First-principles data

Measurements on ZrAl3 (phase not stated) find a work function of 3.31 eV (1400 K, approximate). We ran r²SCAN on a (100) slab of tetragonal zirconium trialuminide (t_film = 8.0 Å) and found that its work function φ is 4.31 eV. We ran PBE+D3(BJ) on a neutral S-on-Se antisite defect (S_Se) (site 2 of 2) in Pt2SSe2Te [No. 156] (24-atom supercell, referenced to the pure elements) and found that its defect formation energy is -0.07 eV. When a substitutional Cl impurity at the Te site (Cl_Te) in zinc telluride [No. 119] (doped with 25% chlorine and biaxially strained by +1.2% in the (001) plane) is calculated with PBEsol+U (remark: doubtful), the net μ_spin per cell is 0.219 Bohr magnetons and the highest spin moment of any atom is 0.014 Bohr magnetons. We ran r²SCAN on a neutral vacancy on the P sublattice (V_P) in KSnP [No. 186] (24-atom supercell, referenced to the pure elements) (remark: doubtful) and found that its defect formation energy is 1.98 eV.